* rock-salt LaSb (Fm-3m), neutral Sb interstitial, 32-atom cell: DFT (r2SCAN) largest shift of a host atom 0.273 Å
* Ba2NbTiO6 (P4/mmm), neutral O interstitial, 30-atom cell: DFT-PBEsol largest shift of a host atom 1.025 Å